## the reaction CH3C(O)CHC(CH2)O* → CH2C(O)CHC(CH2)O* + H* on Si-terminated PtSi(011) (axes b < a < c)
r2SCAN+rVV10//rev-vdW-DF2 results
remark: the same calculation in rev-vdW-DF2 missed its lab check; the barrier may be too low, as DFT didn't follow the whole path
transition-state energy relative to the adsorbed reactant: 0.66 eV

## bare W(110) surface, reaction Hf(OtBu)4 → Hf(OtBu)3* + OtBu* (Hf(OtBu)4 = tetrakis(tert-butoxo)hafnium) at a full inhibitor layer of 3-hexyne (bound by hexyne → C6H9* + ½ H2; 3.4 per nm²), less one molecule per cell,, 1.48 nm² supercell, gas pressure 10 Pa
transition-state theory on r2SCAN+rVV10 results
remark: not checked against measurements; the product can fall back, so it assumes a further step that takes 1 s; with estimated vibrations
log10 of net reaction events per site per second at 150 °C, disregarding competing reactions: -27.1
log10 of net reaction events per site per second at 250 °C, disregarding competing reactions: -26.1
log10 of net reaction events per site per second at 350 °C, disregarding competing reactions: -25.4

## β-Si3N4 [P63/m], interstitial P, in the growth that favours it most, with chemical potentials relative to the elements of 0 eV for P
r2SCAN with HSE06 band edges results
remark: a lower state may be missing; not checked against measurements
formation energy at the VBM for charge state +2: 1.89 eV
formation energy at the VBM for charge state +1: 3.49 eV
formation energy at the VBM for charge state 0: 5.98 eV
formation energy at the VBM for charge state -1: 9.19 eV
formation energy at the VBM for charge state -2: 13.56 eV
formation energy at the VBM for charge state -3: 17.73 eV

## the reaction AlBr* → Al* + Br* on Al-terminated Al3Ti(110)
optB88-vdW//rev-vdW-DF2 results
remark: this method puts whole depositions too far uphill
reaction energy for separately adsorbed reactants and products: 0.22 eV

## amorphous SiO2 surface with an OH density of 4.1 nm⁻², reaction O-H* + O-Si(nPr)Cl2* → (O)2Si(nPr)Cl* + HCl (later ligand exchange; following O-H* + Si(nPr)Cl3 → O-Si(nPr)Cl2* + HCl; the grafted Si is bonded to one O of the surface), cell cross-section 1.45 nm² parallel to the surface
ωB97M-V//r2SCAN+rVV10 results
remark: r2SCAN+rVV10 missed its lab check on barriers; a higher saddle may lie on the way; one patch of a glass that a learned potential made
energy barrier: 1.48 eV
E_b,rev referenced to the adsorbed products: 1.20 eV

## the gas-phase dissociation GeH2Et → GeH2 + C2H5
ωB97M-V//ωB97X-D3(BJ) results
remark: not checked against measurements
BDE at 0 K: 1.93 eV

## 4H-silicon carbide, C-Al pair (C(i)–Al(Si)), polytype 4H, quasicubic (k) Si lattice site, defect charge 0, total spin 1/2, point group ≈ Cs
r2SCAN on HSE06 geometries results
N↑ − N↓ summed over all Al atoms: 0.00 electrons
N↑ − N↓ summed over all C atoms: 0.77 electrons
N↑ − N↓ summed over all Si atoms: 0.23 electrons

## anatase titanium dioxide, titanium–oxygen divacancy (Vac(Ti)–Vac(O)), ground-state configuration in each charge state
HSE06 results
remark: it may have changed its form; not checked against measurements
change in defect formation energy at -1.5% volumetric strain under hydrostatic deformation, charge state -2, Fermi level at the VBM: 66 meV
formation energy at -2% (001) biaxial strain relative to the unstrained crystal, charge state -2, Fermi level at the valence band maximum: 268 meV

## CH2C(a) → CH2(a) + C(a), NiSi(111), Ni/Si termination
optB88-vdW//rev-vdW-DF2 results
remark: the same calculation in rev-vdW-DF2 missed its lab check; the saddle has no imaginary mode on a rigid slab
transition-state energy relative to the adsorbed reactant: 2.25 eV

## the reaction CH2CHCHCHO* + O* → CH2CHCHCO* + OH* on Ir(211)
rev-vdW-DF2 results
remark: not checked against measurements
reaction energy for separately adsorbed reactants and products: 0.31 eV

## RuHCl(CO)3* → RuCl(CO)3* + H* on the Al-terminated RuAl(100) surface
harmonic transition-state theory on optB88-vdW//rev-vdW-DF2 results
remark: the same calculation in rev-vdW-DF2 missed its lab check on barriers; the barrier may be too low, as DFT didn't follow the whole path
200 °C forward rate constant, log10(k/s⁻¹): 7.1
300 °C forward rate constant, log10(k/s⁻¹): 8.1
400 °C forward rate constant, log10(k/s⁻¹): 8.8
log10 of the reverse rate coefficient in s⁻¹ per surface site at 300 °C, for unit coverages of the reacting species: 7.8

## isolated Mo atom on Co(0001) precovered with 1/4 monolayer of C
r2SCAN+rVV10 results
remark: this method missed its lab check on metal adatoms; a lower site may have been missed; the adatom is metastable, as it's lower once it enters or rearranges the surface; the added element's arrangement is assumed
energy change on adsorbing an isolated atom on the surface (negative if bound): -6.101 eV